First-principles data

ωB97X-D3(BJ) gives the reactant complex of the gas-phase reaction Al(CH3CH(CH3)O)(CH3)2 + Si(OCH3)(OSiH3)3 → Al(OSi(OSiH3)3)(CH3)2 + CH3CH(CH3)OCH3 (singlet; second reactant: a molecular model of a methoxy group; surface modeled: silica) an Al–O distance (bond broken in the reaction) of 1.77 angstrom, a Mayer bond order of the Al–O bond broken in the reaction of 0.84, a C–O distance (bond broken in the reaction) of 1.44 angstrom, a Mayer bond order of the C–O bond broken in the reaction of 0.82, a separation of the aluminum and oxygen atoms between which the reaction forms a bond of 1.96 angstrom and a Mayer bond order of the Al–O bond formed in the reaction of 0.45.
B3LYP-D4/C-PCM predicts that the transition state in the aqueous cleavage of the Al-O bond of Al(OH)2(H2O)-OAl(OH)2(H2O) (a cluster model of Al2O3) by HBr (3 further explicit waters, etchant at 1 mol/L, its parts already together, direct path with no adduct; at this point: Al-Br forms and Al-O breaks) has an interatomic distance r(Al-O) for the bond to the departing group of 2.860 angstrom, a magnitude of the imaginary wavenumber of 80 cm⁻¹, a bond-forming Al–Br distance of 2.412 angstrom and an angle of the bond being formed to the leaving-group bond of 175 degrees.
ωB97X-D3(BJ) gives the transition state of the gas-phase ligand exchange Ir(hfac)(CO)2 + AlH3 → IrH(CO)2 + AlH2(hfac) (singlet path, step 1 of 2; hfac: hexafluoroacetylacetonate) a separation of the aluminum and oxygen atoms between which the reaction forms a bond of 2.51 angstrom and a Mayer bond order of the Al–O bond formed in the reaction of 0.11.
ωB97X-D3(BJ) gives the gas-phase reaction Al(CH3CH(CH3)O)(CH3)2 + SiF(OH)(OSiH3)2 → Al(OSiF(OSiH3)2)(CH3CH(CH3)O)(CH3) + CH4 (second reactant: a molecular model of a silanol beside a fluoride; surface modeled: silica) (remark: the new group bends back onto the metal, which a surface may not allow) a new Al–O bond length in the first product of 1.72 angstrom, a MBO of the newly formed Al–O bond in product 1 of 1.04 and a Hirshfeld charge q(Al) in the first product of 0.59 e.
PBE0-D3(BJ) gives gaseous Al(acac)Cl2 (acac: acetylacetonate) an Al-O bond length (central atom to ligand) of 1.798 angstrom, an Al-Cl bond length (central atom to ligand) of 2.10 angstrom, an IAO atomic charge at the Al center of 1.17 e and a Bader charge on the central Al of 2.50 e.
ωB97X-D3(BJ) gives the transition state of the gas-phase reaction Al(CH3CH(CH3)O)(CH3)2 + SiH(OSiH3)3 → Al(Si(OSiH3)3)(CH3)2 + CH3CH(CH3)OH (singlet path, step 2 of 2; second reactant: a molecular model of a hydride; surface modeled: silica) (remark: another of the model's groups binds in the highest saddle, which may lie too low) an Al–O distance (bond broken in the reaction) of 2.00 angstrom, a Mayer bond order of the Al–O bond broken in the reaction of 0.48, a H–Si distance (bond broken in the reaction) of 2.51 angstrom, a Mayer bond order of the H–Si bond broken in the reaction of 0.15, a separation of the aluminum and silicon atoms between which the reaction forms a bond of 2.66 angstrom and a Mayer bond order of the Al–Si bond formed in the reaction of 0.34.
ωB97X-D3(BJ) gives the product complex of the gas-phase ligand exchange Cu(hfac)(vtms) + AlH3 → CuH(vtms) + AlH2(hfac) (singlet; hfac: hexafluoroacetylacetonate, vtms: vinyltrimethylsilane, SiC5H12) a separation of the aluminum and oxygen atoms between which the reaction forms a bond of 1.88 angstrom and a Mayer bond order of the Al–O bond formed in the reaction of 1.21.
B3LYP-D4/C-PCM gives the third transition state in the aqueous cleavage of the Al-O bond of Al(OH)2(H2O)-OSi(OH)3 (a cluster model of a silicate of Al) by HCl (3 further explicit waters, etchant at 1 mol/L, its parts already together, a path on which the metal first binds the new group; at this point: Al-O breaks) an interatomic distance r(Al-O) for the bond to the departing group of 2.448 angstrom and a magnitude of the imaginary wavenumber of 85 cm⁻¹.
B3LYP-D4/C-PCM gives the third transition state in the aqueous cleavage of the Al-O bond of [Al(OH)3-OSi(OH)3]⁻ (a cluster model of a silicate of Al) by H2O2 (keeping its O-O bond) (3 further explicit waters, etchant at 1 mol/L, a path on which the metal first binds the new group; at this point: Al-O breaks) an interatomic distance r(Al-O) for the bond to the departing group of 2.523 angstrom and a magnitude of the imaginary wavenumber of 77 cm⁻¹.
ωB97X-D3(BJ) predicts that gaseous AlOF2⁻ (singlet, anion of: difluorooxoaluminium) has an interatomic distance d(Al-O) of 1.629 angstrom, an Al–F interatomic distance (central atom to ligand) of 1.699 angstrom, a F-Al-F bond angle of 103 degrees and a bond angle ∠(F–Al–O) of 128 degrees.
ωB97X-D3(BJ) gives gaseous Al(hfac) (name: (hexafluoroacetylacetonato)aluminium) an Al–O interatomic distance (central atom to ligand) of 1.948 angstrom and an O-Al-O bond angle of 86 degrees.
PBE0-D3(BJ) gives gaseous Al(OAc)3 an Al-O bond length (central atom to ligand) of 1.917 angstrom, an IAO atomic charge at the Al center of 1.44 e and a Bader charge of the central Al atom of 2.56 e.
ωB97X-D3(BJ) predicts that gaseous AlOCl2⁻ (singlet, anion of: dichlorooxoaluminium) has an interatomic distance d(Al-O) of 1.619 angstrom, an Al–Cl interatomic distance (central atom to ligand) of 2.162 angstrom, a Cl-Al-Cl bond angle of 104 degrees and a bond angle ∠(Cl–Al–O) of 128 degrees.
B3LYP-D4/C-PCM gives the third intermediate in the aqueous cleavage of the Al-O bond of Al(OH)2(H2O)-OSi(OH)3 (a cluster model of a silicate of Al) by HF2⁻ (3 further explicit waters, etchant at 1 mol/L, a path on which the metal first binds the new group; at this point: with the bond whole and a new group other than water on the metal) an interatomic distance r(Al-O) for the bond to the departing group of 2.113 angstrom.
B3LYP-D4/C-PCM predicts that the third intermediate in the aqueous cleavage of the Al-O bond of Al(OH)2(H2O)-OSi(OH)3 (a cluster model of a silicate of Al) by oxalic acid (3 further explicit waters, etchant at 1 mol/L, a path on which the metal first binds the new group; at this point: with the bond whole and a new group other than water on the metal) has an interatomic distance r(Al-O) for the bond to the departing group of 1.982 angstrom.
ωB97X-D3(BJ) gives gaseous Al(acac) (name: (acetylacetonato)aluminium) an Al–O interatomic distance (central atom to ligand) of 1.901 angstrom and an O-Al-O bond angle of 88 degrees.